Computed values

1. Fe3IBr7 (P1, #1): r2SCAN+U+rVV10 heat of formation -0.62 eV atom⁻¹
2. Ba2PdPt3Ge4 (P-4m2, #115): r²SCAN absorption cross section per particle volume (C_abs/V) for a small sphere immersed in water, 400 to 700 nm 29 μm²/μm³, absorption cross section per particle volume (C_abs/V) for a small sphere immersed in water, 700 to 1350 nm 5.2 μm²/μm³
3. Y3Ga4Ge2 (C2/m, #12): r²SCAN spectral position of the reflectivity minimum 420 nm, minimum reflectance of the dip 47 %
4. Li2RhIn (F-43m): r²SCAN bare plasma frequency ωpl 6.25 eV, vF,rms 8.30 ×10⁵ m/s, interconnect figure of merit ρλ 10.6 ×10⁻¹⁶ Ω m²